Calculated properties

Task: estimate the DFT-r2SCAN result for Zn at the bcc W Σ9 (114)[1-10] symmetric tilt GB (area per solute atom of 0.85 nm²) (remark: this method missed its lab check).
Answer: segregation energy from a substitutional site in bulk W (negative if bound) (most stable site) -0.97 eV